First-principles data

Zn_Cu in Ca3Pt3Cu [Cmcm, No. 63] (1 in 6) was studied in DFT (r2SCAN), where its a-axis length equals 4.232 angstrom, its unit-cell parameter b equals 10.24 angstrom, its unit-cell parameter c equals 13.80 angstrom, its mean dopant-site bond length (CN = 4) equals 2.533 angstrom and its relative change in volume per atom equals 0.293 %.
Within DFT (r2SCAN), Zr2O [P-31m, No. 162] is found to have an a-axis length of 5.629 angstrom and a unit-cell parameter c of 5.210 angstrom.
Sr3Au4Cu2 [C2/m, No. 12] was studied in DFT (r2SCAN), where its a-axis length equals 11.36 angstrom, its unit-cell parameter b equals 4.534 angstrom, its unit-cell parameter c equals 8.897 angstrom, its ρ_calc equals 8.919 g/cm^3, its avg. NN distance rNN equals 2.782 angstrom and its angle between the a and c axes of the conventional cell equals 106.9 °.
Au_Cu in tetragonal SrCuO2 (1 in 8) was studied in DFT (r2SCAN), where its a-axis length equals 3.949 angstrom, its unit-cell parameter c equals 3.436 angstrom, its mean dopant-site bond length (CN = 4) equals 2.048 angstrom and its relative change in volume per atom equals 1.810 %.
GaSbO4 [Pnc2] was studied in DFT (r2SCAN), where its a-axis length equals 5.001 angstrom, its unit-cell parameter b equals 4.557 angstrom, its unit-cell parameter c equals 5.588 angstrom, its ρ_calc equals 6.663 g/cm^3, its avg. NN distance rNN equals 1.962 angstrom and its average distance from Ga to its 6 nearest neighbors equals 1.998 angstrom. Measurements on GaSbO4 (tetragonal, P42/mnm) find a density of 6.54 g/cm³ (powder, experimental density).
Within DFT (r2SCAN), Sn_Sb in BaLaSb [I4/mmm, No. 139] (1 in 10) is found to have an a-axis length of 5.017 angstrom, a unit-cell parameter c of 18.53 angstrom, a mean dopant-site bond length (CN = 9) of 3.540 angstrom and a relative change in volume per atom of 0.568 %.
CsCu3S2 [P-3m1, No. 164] was studied in DFT (r2SCAN), where its a-axis length equals 5.312 angstrom and its unit-cell parameter c equals 6.704 angstrom.
Within DFT (r2SCAN), Sc4C3 [I-43d, No. 220] is found to have an a-axis length of 7.219 angstrom. Experiment gives Sc4C3 (I-43d) a = 7.207 Å (anti-Th3P4 type).